First-principles data

Q: What does BEEF-vdW give for Pd5 Si4 Ti1 (No. 123)?
A: The formation energy from the elements is -0.29 eV per atom.

Q: What does HSE06 give for In2 S2 Te1 (No. 109)?
A: The formation energy from the elements is -0.59 eV per atom.

Task: estimate the LDA result for Al2 Cu1 Li1 O4 (No. 166) (2:2 superlattice) (remark: doubtful: it includes the strain energy of another functional's geometry).
Answer: formation energy from the elements -2.60 eV per atom

Task: estimate the optB88-vdW result for Pb4 Se3 Te1 (No. 65) (remark: doubtful: it includes the strain energy of another functional's geometry).
Answer: formation energy from the elements -0.54 eV per atom

Task: estimate the LDA result for monoclinic HfO2 (No. 14) (remark: doubtful: it includes the strain energy of another functional's geometry).
Answer: formation energy from the elements -4.00 eV per atom
In the lab, it shows a formation enthalpy of -1144.7 kJ/mol (monoclinic, 298 K).

Task: estimate the PET-OMat-S (machine-learned potential) result for Mg2 S1 Te2 Zn1 (No. 44).
Answer: formation energy from the elements -0.83 eV per atom

Q: What does MS-PBEl give for Ge2 Hf1 Nb1 (No. 44)?
A: The formation energy from the elements is -0.25 eV per atom.

Q: What does SOGGA give for C1 N2 V2 Zr1 (No. 44)?
A: The formation energy from the elements is -1.10 eV per atom.